First-principles data

Calculations on the (111) surface of beta-Co (slab thickness = 10.0 Å) with PW91 yield a net magnetic moment μ of 1.7 Bohr magnetons per atom.

Calculations on the (110) surface of rock-salt LiCl (slab thickness = 5.4 Å) with PBE+D3 yield a valence band maximum below the vacuum level of 5.9 eV.

Calculations on W(Nb) in hexagonal NbMoB4 (P6/mmm, No. 191) (1 out of 4) with vdW-DF-C09 yield a DOS within ~0.4 eV of EF of 0.411 states/eV per atom.

Calculations on Cl substituting for Se in 2H-WSe2 (P63/mmc) (1 in 16) with DFT (LDA) (remark: doubtful: it includes the strain energy of another functional's geometry) yield a ΔE_sub of 0.8 eV.